When the Σ3 [1-10] symmetric tilt boundary on (111) planes in RhAl with the CsCl structure (uniaxially strained along the GB normal at 0 K with no lateral relaxation, 28-site bicrystal, minimum width 4.2 Å, GB spacing 12 Å) is calculated with RPBE (remark: not checked against measurements), the change of theoretical tensile strength versus perfect crystal, same pulling direction, smallest cell is -32.0 %.